DFT results

| formula | system | functional | remark | interfacial O–Ir contact density (O in the film, Ir in the electrode) [per nm²] | closest O(film)···Ir(electrode) contact [Å] | average O–Ir contact length (O in the film, Ir in the electrode) [Å] | interfacial Hf–Ir contact density (Hf in the film, Ir in the electrode) [per nm²] | closest Hf(film)···Ir(electrode) contact [Å] | average Hf–Ir contact length (Hf in the film, Ir in the electrode) [Å] |
|---|---|---|---|---|---|---|---|---|---|
| Pca2_1 Hf0.5Zr0.5O2(111) ferroelectric capacitor with Ir(111) electrodes under short-circuit boundary conditions | 6 cation planes thick, ordered alloy, fcc Ir strained to fit the film, abrupt single-domain model, polarization counted from cubic fluorite, with 1/2 O added for each outermost cation at its top interface, polarized toward the top interface, at the interface that the polarization points away from | r2SCAN+rVV10 | not checked against measurements | 8.8 | 1.98 | 2.14 | 15.5 | 3.00 | 3.46 |